{"formula": "densified amorphous SiO2", "case": "reaction Si-O + H2O → Si-OH + H-O of one molecule with one Si-O bond, at one 1.63 Å bond picked as typical, with the attacked Si bonded to 4 O, and the leaving O to 2 Si at an angle of 131° to the bond", "xc": "PBE0-D3(BJ) on r²SCAN+rVV10 geometries", "remark": "barely checked against measurements; the glass is a bond-switching model; other bonds change too; probably about 0.2 eV too low, to judge by coupled cluster on molecules; includes the molecule's move from another atom, where it may react more easily; the attacked bond doesn't fully break", "reaction barrier measured from the molecule's most stable state beside the bond [eV]": 1.79}
{"formula": "amorphous MoO3 with 4.1 OH per nm² (a model of molybdenum's native oxide)", "case": "reaction O-H* + MoO2(acac)2 → O-MoO(OH)(acac)2* (MoO2(acac)2 = bis(acetylacetonato)dioxomolybdenum), 1.46 nm² cell", "xc": "ωB97M-V//r²SCAN+rVV10", "remark": "r2SCAN+rVV10 missed its lab check on barriers; from a constrained structure, not a true saddle; one patch of a glass that a learned potential made", "activation energy Ea referenced to the adsorbed state [eV]": 1.13, "TS energy relative to separated reactants [eV]": -0.47}
{"formula": "H:Si(100)-2×1 with both atoms of every dimer singly terminated", "case": "reaction Si-H* + ZrCl4 → Si-Cl* + ZrHCl3 (ligand's swap with surface hydrogen), lateral cell size 1.18 nm²", "xc": "HSE06-D3(BJ)//r²SCAN+rVV10", "remark": "not checked against measurements", "forward barrier from the adsorbed state [eV]": 1.09, "ETS relative to the separated reactants [eV]": 0.41, "reverse barrier height measured from the adsorbed product state [eV]": 0.23, "overall ΔE‡ including the desorption step (greatest rise from any state to any that follows it) [eV]": 1.81}
{"formula": "otherwise H-terminated Si(110)", "case": "reaction Si2H6(g) → SiH3* + SiH3* (dissociative adsorption) at two bonded surface atoms (bare Ge and bare Ge), lateral cell area of 1.25 nm²", "xc": "HSE06-D3(BJ)//r²SCAN+rVV10", "remark": "r2SCAN+rVV10 missed its lab check on barriers", "Ea (relative to the adsorbed state) [eV]": 0.76, "transition state energy with respect to the isolated reactants [eV]": 0.17, "activation energy of the reverse reaction [eV]": 2.46, "max(Ej − Ei) over all states i and later states j of the reaction path [eV]": 0.76}
{"formula": "amorphous Si3N4 with 4.3 NH2 and 4.3 NH per nm², carrying the product of Mo(C6H6)2 → Mo(C6H6)* + C6H6", "case": "reaction Mo(C6H6)* + H2 → Mo(H2)* + C6H6 (with the co-reactant's H-H bond parted), slab cell with a surface area of 1.16 nm²", "xc": "HSE06-D3(BJ)//r²SCAN+rVV10", "remark": "not checked against measurements; a higher saddle may lie on the way; a lower path may exist; a structure isn't fully relaxed; includes a rearrangement of the surface; its edge-sharing tetrahedra may be unusually reactive; its electronic state is in doubt; one patch of a glass that a learned potential made; the adsorbed molecule has a nearly broken bond; the precursor's own reaction is doubtful; the products lie above the transition state; the saddle may be that of another motion; the slab has a lower form", "activation energy Ea referenced to the adsorbed state [eV]": 2.08}
{"formula": "Ge(100)-(2×1), with one H on each dimer atom", "case": "reaction Ge-H* + SiMe3(NMe2) → Ge-NMe2* + SiHMe3 (ligand's swap with surface hydrogen), 1.28 nm² cell", "xc": "rev-vdW-DF2//r²SCAN+rVV10", "remark": "not checked against measurements", "Ea (relative to the adsorbed state) [eV]": 1.48, "transition state energy with respect to the isolated reactants [eV]": 1.06, "reverse reaction barrier relative to the adsorbed product state [eV]": 1.00, "Ea,overall incl. desorption (largest energy increase from any state to a later one) [eV]": 1.48}
{"formula": "hydroxyl-terminated α-Al2O3(0001), 15.3 bridging OH per nm²", "case": "reaction O-H* + O-AlEt2* → (O)2AlEt* + C2H6 (later ligand exchange; following O-H* + AlEt3 → O-AlEt2* + C2H6; the grafted Al is bonded to one O and one OH of the surface), lateral cell area of 1.37 nm²", "xc": "ωB97M-V//r²SCAN+rVV10", "remark": "r2SCAN+rVV10 missed its lab check on barriers", "barrier height [eV]": 0.87, "reverse reaction barrier relative to the adsorbed product state [eV]": 2.17}
{"formula": "(110)-oriented Mo with a (2×1) superstructure of O in threefold hollows (one O per two surface Mo atoms)", "case": "reaction aniline → NHPh* + H* (by N-H scission, on the surface's metal atoms), slab cell with a surface area of 1.12 nm²", "xc": "RPBE//r²SCAN+rVV10", "remark": "r2SCAN+rVV10 missed its lab check on barriers", "activation energy Ea referenced to the adsorbed state [eV]": 1.28, "TS energy relative to separated reactants [eV]": 1.35}
{"formula": "hydroxylated monoclinic HfO2(-111), with 2.3 terminal OH and 2.3 bridging OH per nm²", "case": "reaction O-Hf(MeCp)2(OMe)* + H2O → O-Hf(MeCp)2(OH)* + MeOH (co-reactant's ligand exchange; following O-H* + Hf(MeCp)2Me(OMe) → O-Hf(MeCp)2(OMe)* + CH4; the grafted Hf is bonded to one O of the surface), 1.31 nm² cell", "xc": "rev-vdW-DF2//r²SCAN+rVV10", "remark": "r2SCAN+rVV10 missed its lab check on barriers; a higher saddle may lie on the way; the barrier may be largely the molecule's release from another site", "Ea (relative to the adsorbed state) [eV]": 1.48, "transition state energy with respect to the isolated reactants [eV]": 0.38, "reverse reaction barrier relative to the adsorbed product state [eV]": 0.86}
{"formula": "pristine TiN(100)", "case": "reaction Mo(cht)(CO)3 → C10H7MoO3* + H* (by C-H scission, on the surface's metal atoms; Mo(cht)(CO)3 = tricarbonyl(cycloheptatriene)molybdenum), slab cell with a surface area of 1.16 nm²", "xc": "rev-vdW-DF2//r²SCAN+rVV10", "remark": "r2SCAN+rVV10 missed its lab check on barriers; the adsorbed molecule has a nearly broken bond", "activation energy Ea referenced to the adsorbed state [eV]": 1.69}
{"formula": "uncovered Cu(111) surface", "case": "reaction SiH2Cl2 → SiH2Cl* + Cl* (dissociative adsorption), lateral cell area of 0.88 nm²", "xc": "rev-vdW-DF2//r²SCAN+rVV10", "remark": "r2SCAN+rVV10 missed its lab check on barriers", "Ea (relative to the adsorbed state) [eV]": 0.45, "transition state energy with respect to the isolated reactants [eV]": 0.08, "activation energy of the reverse reaction [eV]": 0.77, "max(Ej − Ei) over all states i and later states j of the reaction path [eV]": 0.45}
{"formula": "clean (110) surface of tungsten", "case": "reaction C6H9* + H2O → hexyne + OH* at a full inhibitor layer of 3-hexyne (bound by hexyne → C6H9* + ½ H2; 3.4 per nm²), slab cell with a surface area of 1.48 nm²", "xc": "optB88-vdW//r²SCAN+rVV10", "remark": "r2SCAN+rVV10 missed its lab check on layers' densities and losses", "activation energy Ea referenced to the adsorbed state [eV]": 0.17, "TS energy relative to separated reactants [eV]": -0.09, "reaction energy to the adsorbed products, relative to the separated reactants [eV]": -1.09, "energy of the separated products relative to the separated reactants [eV]": 1.95, "product desorption energy [eV]": 3.05}
{"formula": "amorphous WO3 with 4.1 OH per nm² (a model of tungsten's native oxide)", "case": "reaction HfCpCl3 → Hf(C5H5)Cl2* + Cl* (HfCpCl3 = trichloro(cyclopentadienyl)hafnium), 1.46 nm² cell", "xc": "HSE06-D3(BJ)//r²SCAN+rVV10", "remark": "r2SCAN+rVV10 missed its lab check on barriers; one patch of a glass that a learned potential made", "activation energy Ea referenced to the adsorbed state [eV]": 1.30, "TS energy relative to separated reactants [eV]": -0.04}